{"formula": "Fe2MgSr3O6", "sg": "P4/mmm, No. 123", "xc": "PBE", "calculated bandgap [eV]": 0.00}
{"formula": "ordered Sn0.5Si0.5C", "sg": "P-4m2, No. 115", "xc": "PBE0", "calculated bandgap [eV]": 2.81}
{"formula": "LiSrAlF6", "sg": "P312", "case": "on the lattice of LiCaAlF6", "experiment": "unstrained LiSrAlF6 (P-31c): optical gap = 10.4 eV (optical absorption edge)", "xc": "PBEsol", "calculated bandgap [eV]": 7.84}
{"formula": "Cd4S2SeTe", "sg": "P3m1, No. 156", "xc": "SCAN", "calculated bandgap [eV]": 0.21}
{"formula": "Re3WS4Te4", "sg": "R3m, No. 160", "xc": "r²SCAN", "calculated bandgap [eV]": 0.00}
{"formula": "K3Cl2I", "sg": "P-6m2, No. 187", "xc": "GW (G₀W₀@LDA)", "calculated bandgap [eV]": 5.63}
{"formula": "GeCSe4", "sg": "C2/m, No. 12", "xc": "HSEsol", "calculated bandgap [eV]": 0.68}
{"formula": "BiLi4H4", "sg": "I4/m, No. 87", "xc": "rSCAN", "calculated bandgap [eV]": 0.00}
{"formula": "ordered AlP0.5Sb0.5", "sg": "R3m, No. 160", "case": "-1% biaxial strain in the (0001) plane", "xc": "GW (G₀W₀@PBE)", "calculated bandgap [eV]": 1.13}
{"formula": "Nb4RbO5F", "sg": "P4/mmm, No. 123", "xc": "SCAN", "calculated bandgap [eV]": 0.00}
{"formula": "Cd3HgS4", "sg": "P3m1", "case": "-2% uniaxial strain along [11-20]", "xc": "PBE0@PBE", "calculated bandgap [eV]": 2.13}
{"formula": "Al2PAs", "sg": "R3m", "case": "-1% biaxial strain in the (0001) plane", "xc": "HSE06@PBE", "calculated bandgap [eV]": 1.96}
{"formula": "ordered Sn0.5Ge2.5N4", "sg": "Pm, No. 6", "case": "-1.2% biaxial strain in the (001) plane", "xc": "HSEsol", "calculated bandgap [eV]": 3.09}
{"formula": "B1 AlN", "case": "-0.8% biaxial strain in the (111) plane", "experiment": "unstrained AlN (wurtzite, P63mc): band gap = 6.2 eV (298 K)", "xc": "r²SCAN", "calculated bandgap [eV]": 5.62}
{"formula": "MoHfN2", "sg": "P-6m2, No. 187", "case": "+3% shear strain between [11-20] and [1-100]", "xc": "PBEsol", "calculated bandgap [eV]": 0.00}
{"formula": "BiSeCl", "sg": "Pnma", "case": "+3.38% shear strain between [010] and [001]", "xc": "HSE06@PBE", "calculated bandgap [eV]": 2.30}
{"formula": "zincblende GaP", "experiment": "band gap = 2.25 eV (zincblende, indirect)", "xc": "PBEsol", "calculated bandgap [eV]": 1.45}
{"formula": "ordered Sc0.5Al0.5N", "sg": "R-3m, No. 166", "case": "+1% uniaxial strain along [11-20]", "xc": "HSE06", "calculated bandgap [eV]": 1.90}
{"formula": "AlLaH6", "sg": "R-3m, No. 166", "case": "+1% biaxial strain in the (0001) plane, other dimensions held", "xc": "HSE06", "calculated bandgap [eV]": 3.36}
{"formula": "GeSiO4", "sg": "Cmmm", "case": "-2% biaxial strain in the (100) plane", "xc": "RPBE", "calculated bandgap [eV]": 2.93}
{"formula": "AlGaInP3", "sg": "C222, No. 21", "xc": "PBE0", "calculated bandgap [eV]": 2.89}
{"formula": "Al2GaB2As5", "sg": "Imm2, No. 44", "case": "-3% uniaxial strain along [100]", "xc": "LDA", "calculated bandgap [eV]": 0.19}
{"formula": "PtSe2", "sg": "P-3m1, No. 164", "case": "on the lattice of HfSe2", "experiment": "PtSe2 (1T, P-3m1): band gap = 0.62 eV (film, bilayer, scanning tunneling spectroscopy)", "xc": "LDA", "calculated bandgap [eV]": 0.48}
{"formula": "SnHfSr2O6", "sg": "P4/mmm, No. 123", "xc": "PBE", "calculated bandgap [eV]": 2.82}